Simulation summary

* Ca2Sc2O5 in Pbam, 6 GPa: OFR2 calculated energy band gap 3.48 eV
* Ru3Te2 in R32: HSEsol calculated energy band gap 0.00 eV
* La2Ru4GeSb3 in P-4m2, constrained to the La2Ni4GeSb3 lattice: hybrid DFT (HSE06) calculated energy band gap 0.00 eV
* TiNi5Cu2 in I4/mmm, (001)-plane biaxial strain: +0.8%: HSE12 calculated energy band gap 0.00 eV
* Y2ScZn6Al6 in Fmmm, ε_[001] = -2.4%, uniaxial: r²SCAN+rVV10 calculated energy band gap 0.00 eV
* KLiCdS2 in C2/m: hybrid DFT (HSE06) calculated energy band gap 3.00 eV
* KLaHf2O6 in P4/mmm: hybrid DFT (HSE06) calculated energy band gap 4.99 eV
* Mg3Cd2ZnTe6 in P3m1: M06-SX calculated energy band gap 2.10 eV
* NaZn4As3 in P4/mmm: hybrid DFT (HSE06) calculated energy band gap 0.81 eV
* NiZnGe6N6 in Fm-3m: hybrid DFT (HSE06) calculated energy band gap 0.93 eV
* MnCo2Pb in Fm-3m: DFT-PBEsol calculated energy band gap 0.00 eV
* MgLa2ZrO6 in R-3, (0001)-plane biaxial strain: +1%: M06-HF calculated energy band gap 13.11 eV